Computed values

When an O atom (bonded to 2 In and 1 Zn; to 2 In, 1 Ga and 1 Zn without the defect; 2.72 Å from the defect) at an O vacancy (charge +2; the missing O was bonded to 1 In, 1 Ga and 1 Zn; nearest metals Ga at 2.1 Å, In at 2.4 Å, Zn at 2.4 Å, Zn at 2.8 Å and In at 3.2 Å) in amorphous InGaZnO4 of low density (5.24 g/cm³) is calculated with r2SCAN meta-GGA (remark: not checked against measurements; a learned potential made the glass; without the cell's charged background, about 0.2 eV higher per unit of positive charge; with the core hole its sign may differ), the O 1s BE shift (initial state only) vs. mean O BE of the defect-free film is 0.16 eV and the ΔEB(O 1s, initial state) with respect to the same site in the defect-free cell is 0.32 eV.

When the gas-phase dissociative ionization e⁻ + OsO2 → OsO + O⁺ + 2 e⁻ is calculated with r²SCAN-D4//ωB97X-D3(BJ) (remark: not checked against measurements; a ground state's spin is unsure; lacks the spin-orbit correction), the thermodynamic energy threshold E_thr at 0 K is 20.54 eV.

When the elementary step SiHBr₂* → SiHBr* + Br* on Si-terminated MoSi₂(101̄1) (hexagonal phase) is calculated with rev-vdW-DF2 (remark: the surface itself rearranges; an earlier saddle may be higher), the dTS(Br-Si), breaking bond is 2.68 Å, the abs(ν_imag) at the TS, rigid slab is 27 cm-1, the net Bader charge of the adsorbate at the transition state is -0.63 e and the ΔE_ZPE‡ for the forward reaction is 0.00 eV.

We ran HSE06 hybrid DFT on ZrO₂ (polar orthorhombic, Pca2_1) co-doped with Al on 6.25% and Si on 3.12% of cation sites, with charge-compensating vacancies on 1.56% of the O sublattice (stress-free, one quasi-random Zr29Al2SiO63 cell, single domain, axis 1 the long one and 3 along the polarization as counted from fluorite) (remark: not checked against measurements; the polar phase is strongly distorted) and found that its piezoelectric charge coefficient (d33) is -1.4 pm/V, its piezoelectric charge coefficient (d31) is -2.6 pm/V, its piezoelectric charge coefficient (d32) is -2.5 pm/V, its piezoelectric charge coefficient (d15) is -9.7 pm/V, its piezoelectric charge coefficient (d24) is 11.2 pm/V and its thin-film piezoelectric coefficient d33,f along c, substrate-clamped is -2.92 pm/V.

We ran r²SCAN + spin-orbit coupling + Boltzmann transport with a constant mean free path on Ga₃Au₆Sr₂ (R3̄c) (r2SCAN structure) (remark: not checked against measurements) and found that its relative resistivity change in a transverse magnetic field (orbital effect, averaged over three axes, B times mean free path of 100 T nm) is 4.0 %, its relative resistivity change in a transverse magnetic field (orbital effect, averaged over three axes, B times mean free path of 1000 T nm) is 98 %, its longitudinal Lorentz-force magnetoresistance Δρ/ρ0 (three-axis mean, B × mean free path = 100 T nm) is 2.1 % and its longitudinal Lorentz-force magnetoresistance Δρ/ρ0 (three-axis mean, B × mean free path = 1000 T nm) is 34 %.

When a neutral Mo atom interacting with a neutral Bi atom in vacuum (lowest electronic state found, spin-unrestricted) is calculated with scalar-relativistic r²SCAN, the N↑ − N↓ at 1.6 Å separation is 3, the N↑ − N↓ at 1.8 Å separation is 3 and the N↑ − N↓ at 2 Å separation is 3.

We ran ωB97M-V/SMD//B3LYP-D4 with no outer waters on the aqueous conversion of [VO2(C4H4O6)(H2O)]⁻ (distorted trigonal bipyramidal, singlet, ligand bound by 1 alcohol O and 1 carboxyl O, protonated at alcohol O and carboxyl O) to [VO(C4H3O6)(OH)(H2O)]⁻ (octahedral, singlet, ligand bound by 1 alcohol O and 2 carboxyl O, protonated at alcohol O) (balanced by liquid water; ligand, in any protonation state: L-tartrate) (remark: not checked against measurements) and found that its standard Gibbs free energy change at 25 °C is 12.4 kJ mol⁻¹.

We ran r²SCAN ΔSCF on r²SCAN+rVV10 geometries on a surface O atom (bonded to 3 Ir, and to Si of the adsorbate; 0.2 Å above the adsorbate-free surface's top heavy atom) beside intact adsorbed SiH2I2 on Ir(111) with a quarter monolayer of O adsorbed at fcc hollows in a (2×2) pattern (coverage 0.98 per nm²) (remark: its lab check passed, but had no case like this; at best metastable, as a reacted form is lower) and found that its O 1s BE (vs. EF, one-point calibration to experiment) is 530.57 eV.

When Mg₁₇Ba₂ (R3̄m) (r2SCAN structure) is calculated with r²SCAN + Boltzmann transport with a constant mean free path (remark: not checked against measurements), the relative resistivity change in a transverse magnetic field (orbital effect, averaged over three axes, B times mean free path of 100 T nm) is 11 %, the relative resistivity change in a transverse magnetic field (orbital effect, averaged over three axes, B times mean free path of 1000 T nm) is 210 %, the longitudinal Lorentz-force magnetoresistance Δρ/ρ0 (three-axis mean, B × mean free path = 100 T nm) is 6.0 % and the longitudinal Lorentz-force magnetoresistance Δρ/ρ0 (three-axis mean, B × mean free path = 1000 T nm) is 65 %.

When CH₃F(ads) → CH₃(ads) + F(ads) on Al-terminated γ-TiAl(110) is calculated with optB88-vdW//rev-vdW-DF2 (remark: the same calculation in rev-vdW-DF2 missed its lab check; the program warned about an electronic state), the reaction barrier measured from the adsorbed reactant is 0.50 eV and the transition-state energy relative to the gas-phase reactant is 0.19 eV.

When the Si-C bond-breaking step in wet etching of low-k SiCOH (modeled by the Si(CH₃)₂(OH)-CH₃ cluster) by HF in water (3 further explicit waters, etchant at 1 mol/L, dissociative path) is calculated with PBE0-D3(BJ)/SMD//B3LYP-D4 (remark: this method missed its lab check; the change with temperature is unreliable), the log10 of the reaction rate per bond in 1/s from the Eyring equation at 80 °C with 1 M etchant is -11.0.

We ran HSE06-D3//r²SCAN+rVV10 on atomic H adsorbed on amorphous SiO2 with 4.1 Si-CH3 per nm² (coverage 0.69 per nm², reacted: CH4 (with CH3 from the surface, unbound)) (remark: not checked against measurements; one small patch, and a learned potential made the glass; other products may be lower) and found that its reactive chemisorption energy, gas-phase reference (negative = exothermic) is -0.75 eV.

We ran r²SCAN + Landauer transport on the hcp Ru(0001) / 3 atomic planes of N-terminated rock-salt TiN(111) / fcc Rh(111) junction (listed from the bottom up, matched at 9:7:9 surface cells, strained by up to 1.4%, each crystal's close-packed rows turned from the last one's by 19° then 19°) (remark: this method missed its lab check on sharp joins of pure metals; an idealized interface; it has moments that may be an artifact) and found that its resistance-area product is 3.07 fΩ m², its mean electron reflectivity seen from the lower Ru is 83.8 %, its mean electron reflection probability for incidence from the upper Rh is 87.3 % and its Landauer conductance per unit area is 0.2787 ×10¹⁵ S/m².

When an ordered monolayer of the thiol C8H18S (R-SH → RS* + ½ H2, R = octyl) on clean ruthenium (0001) surface (3.97 molecules per nm², 1 per cell) is calculated with rev-vdW-DF2 (remark: this kind of calculation missed its lab check; such tilts were far too large), the cant angle of the chains from the surface normal is 47 °.

We ran r²SCAN ΔSCF on HSE06 geometries on a Si atom (bonded to 4 O at 1.61 to 1.63 Å; 1.4 Å into the amorphous SiO2 from the interface) in a stack of SiO2 on Si(111) (model 2) (remark: atoms' shifts narrowly missed their lab check; one small model of the interface; the frozen core made Si's shifts 12% too large in test molecules; includes this model's interface dipole) and found that its ΔBE(Si 2p) vs. the mean in the Si interior is 3.59 eV.

We ran r²SCAN+rVV10 on the reaction H* + H* → H2(g) (recombinative desorption) at neighbouring atoms of two dimers in one row (Ge-H and Ge-H) on H-covered Si(001)-2×1, with its top two layers of Ge (2.36 nm² cell) (remark: not checked against measurements) and found that its reaction energy to the separated products is 1.72 eV, its energy of reaction to the adsorbed products (desorption not included) is 1.68 eV and its desorption energy of the gaseous product is 0.04 eV.

When one Sb atom on a substrate-free InSe single layer with an isolated Se vacancy in the uppermost Se plane is calculated with r²SCAN+rVV10 (remark: not checked against measurements; may not be converged), the activation energy for passing through the sheet from above, starting from the landing site is 3.24 eV and the penetration barrier from below, relative to the landing site is 0.67 eV.

We ran optB88-vdW//r²SCAN+rVV10 on the reaction [C7H5O2]* + MoO2Cl2 → Cl* + [C7H5O2]MoO2Cl at a full inhibitor layer of benzoic acid (bound by PhCOOH + NH2* → C7H5O2* + NH3; 4.3 per nm²), less one molecule per cell, on amorphous Si3N4 with 4.3 NH2 and 4.3 NH per nm² (1.16 nm² cell) (remark: not checked against measurements; its edge-sharing tetrahedra may be unusually reactive; one patch of a glass that a learned potential made; the slab has a lower form) and found that its ΔEr for non-interacting reactants going to non-interacting products is 0.70 eV.

We ran HSE06 ΔSCF on r²SCAN geometries on a Ga atom (with a share of the trapped electrons; neighbours O at 1.88, 1.90 and 1.96 Å; nearest metal Ga at 2.43 Å; 3.1 Å from the defect) at interstitial H (charge -1; as a hydroxyl; nearest metals Ga at 2.4 Å, In at 2.6 Å, Ga at 2.9 Å, Ga at 3.0 Å and Ga at 3.1 Å) in amorphous In-Ga oxide (In:Ga = 1:1) (remark: not checked against measurements; a learned potential made the glass; metals trap two of the electrons, and in HSE06 such forms are almost never as stable as charge +1; includes a lasting rearrangement of the glass; without the cell's charged background, about 0.2 eV higher per unit of positive charge) and found that its Ga 2p binding energy relative to the average for gallium in the defect-free film is -0.44 eV.

When the reaction Si-Si + H2 → Si-H + H-Si of one molecule with one Si-Si bond in hydrogenated amorphous silicon, with 10% H (modelled as H12Si108) (at one 2.37 Å bond picked for a low transition state, with the attacked Si bonded to 4 Si, and the leaving Si to 4 Si at angles of 84°, 121° and 131° to the bond) is calculated with rev-vdW-DF2 on r²SCAN+rVV10 geometries (remark: the same calculation in r2SCAN+rVV10 missed its lab check on reaction energies; a learned potential made the glass; some cells of the glass have a lower form), the reaction energy relative to the gas-phase molecule and the pristine glass (negative = exothermic) is 0.34 eV.

We ran HSE06 hybrid DFT on Rh₃Y₂Ge (R3̄m) (r2SCAN structure) and found that its ρλ along the a axis at constant λ is 20.8 ×10⁻¹⁶ Ω m², its product of bulk resistivity and electron mean free path for current along c, with constant mean free path is 8.26 ×10⁻¹⁶ Ω m² and its resistivity scaling figure of merit ρλ (constant-λ approximation, from orientation-averaged σ) is 13.8 ×10⁻¹⁶ Ω m².

We ran r2SCAN meta-GGA on an O vacancy near the interface of HfO₂/SiO₂ on Si(110) (0.9 Å into the amorphous HfO2 from interface 2, the first interface of SiO2 with HfO2, at a site bonded to 3 Hf) (remark: one site in one model; a metastable level in HSE06; the same calculation in HSE06 missed its lab check) and found that its +1/0 trap level above the silicon valence band edge is 0.44 eV.

We ran RPBE on r²SCAN+rVV10 geometries on a tetragonal P4mm PbTiO₃(001) ferroelectric capacitor with Pt(001) electrodes under short-circuit boundary conditions (17 cation planes thick, ending in PbO, fcc Pt strained to fit the film, single domain, with Ba in place of all the outermost cations at its top interface, polarized away from the top interface) (remark: not checked against measurements; an interface reacted) and found that its out-of-plane electric field in the film (negative when opposite to the polarization) is -1.7 MV/cm.

When a Zn atom (bonded to 4 O; 3.67 Å from the defect) at interstitial H (charge -1; as a hydroxyl; nearest metals Zn at 2.3 Å, Zn at 2.4 Å, Ga at 2.6 Å, Ga at 2.6 Å and Ga at 2.9 Å) in amorphous Ga-Zn-O with Ga:Zn = 1:2 is calculated with HSE06 on r²SCAN geometries (remark: such values missed their lab check; a learned potential made the glass; metals trap two of the electrons, and in HSE06 such forms are almost never as stable as charge +1; the sign means little, as η is near 1), the C_Q (e²qQ/h) of ⁶⁷Zn is 8.6 MHz.

We ran B2GP-PLYP-D3(BJ)//ωB97X-D3(BJ) on the gas-phase dissociative electron attachment e⁻ + SbMe3 → SbMe2⁻ + CH3 (remark: not checked against measurements) and found that its thermodynamic energy threshold E_thr at 0 K is 1.64 eV.

We ran PBEsol + Boltzmann transport with a constant relaxation time on Cu2SnTe3 (Imm2) (r2SCAN structure, axes a < c < b) (remark: the same calculation in r2SCAN missed its lab check on Hall coefficients for a constant mean free path; without dispersion, so weakly bound layers or chains may lie too far apart; it has a gap, or nearly one, in some functional, so may be no metal; a component's sign depends on the scattering that is assumed; so anisotropic that a polycrystal's value can lie far from the mean) and found that its low-field Hall coefficient R0 for H ∥ a at T = 295 K is -94.1 ×10⁻¹⁰ m³/C, its 295 K ordinary Hall coeff. (low field, B along b, − for electrons, + for holes) is -59.1 ×10⁻¹⁰ m³/C, its initial slope dρ_H/dB of the ordinary Hall resistivity at 295 K for B ∥ c (negative if electron-like) is -130 ×10⁻¹⁰ m³/C and its orientationally averaged weak-field ordinary Hall coefficient at 295 K is -94.5 ×10⁻¹⁰ m³/C.

We ran optB88-vdW//rev-vdW-DF2 on Ni(acac)2 adsorbed on Al/Ni-terminated NiAl(110) precovered with 1.8 acac per nm² (1.64 nm² cell, acac: acetylacetonate) (remark: the same calculation in rev-vdW-DF2 missed its lab check on clean surfaces) and found that its adsorption energy E_ads (negative = bound) is -2.05 eV and its ΔE_ads relative to the clean surface (positive = weaker adsorption) is -0.02 eV.

We ran HSE06 hybrid DFT on an O atom (bonded to 4 Al at 1.80 to 2.25 Å; 4.6 Å from the defect's centre; 1.3 Å into the amorphous Al2O3 from the interface) at an O vacancy (charge 0; 0.5 Å into the amorphous SiO2 from the interface) in a stack of non-crystalline Al₂O₃ layer over a non-crystalline SiO₂ underlayer (remark: one small model of the interface) and found that its IAO atomic charge of oxygen in the electronic ground state is -0.88 e.

We ran B2GP-PLYP-D3(BJ)//ωB97X-D3(BJ) on the gas-phase dissociative ionization e⁻ + Ta(NtBu)Cl3 → TaCl3 + NtBu⁺ (rearranged) + 2 e⁻ (remark: not checked against measurements; a ground state's spin is unsure) and found that its thermodynamic energy threshold E_thr at 0 K is 12.65 eV.

We ran B3LYP-D4/C-PCM on the fifth transition state in the aqueous cleavage of the Ge-O bond of GeF3-OSiH3 (a cluster model of SiGe's oxide) by HCl (3 further explicit waters, etchant at 1 mol/L, its parts already together, associative path; at this point: Ge-O breaks) and found that its Ge–O(leaving group) distance is 2.984 Å and its imag. freq. (abs. value) is 48 cm-1.

When the reaction Hf* + 4 F* + Hacac(g) → Hf vacancy + HfF3(acac)(g) + HF(g) at a top Hf atom (originally bonded to 6 F) on HfF₄ surface with (100) orientation (1.52 nm² cell) is calculated with ωB97M-V//r²SCAN+rVV10 (remark: r2SCAN+rVV10 missed its lab check on which materials etch), the overall reaction energy, normalized per atom removed is 3.31 eV.

We ran HSE06 on r²SCAN geometries on an O atom (bonded to 1 In, 1 Ga and 1 Zn at 1.80 to 2.05 Å) in amorphous In-Ga-Zn oxide (In:Ga:Zn = 4:2:3) (defect-free, quenched sample 5) (remark: such values missed their lab check; a learned potential made the glass) and found that its ¹⁷O NMR quadrupolar coupling parameter C_Q is 3.59 MHz.